compound; system; theory; remark; result
pristine Co(0001); "surface Co atom (bonded to 9 Co, and to C of the adsorbate; 0.2 Å above the adsorbate-free surface's top heavy atom; one of 3 alike) beside intact adsorbed tricarbonyl(1,3-cyclohexadiene)ruthenium, adsorption density 1.19 nm⁻²"; r2SCAN ΔSCF on r2SCAN+rVV10 geometries; "its lab check passed, but had no case like this; about the mean of a spin-split line"; "Co 2p3/2 binding energy shift relative to the substrate peak -0.04 eV; initial-state contribution to the Co 2p3/2 core-level shift relative to the substrate peak -0.07 eV; core-hole screening contribution to the Co 2p3/2 BE shift relative to the substrate signal 0.03 eV"
bare CoSi2(111), ending in a Si-Co-Si trilayer; "surface Co atom (bonded to 7 Si, and to Sn of the adsorbate; 0.5 Å below the adsorbate-free surface's top heavy atom) beside reacted SnCl4 (split into Cl2Sn (on Co and Si) and 2 × Cl (on Co and Si)), coverage 0.91 per nm²"; PBEsol ΔSCF on r2SCAN+rVV10 geometries; "its lab check passed, but had no case like this; other products may be lower"; Co 2p3/2 binding energy shift relative to the substrate peak 0.21 eV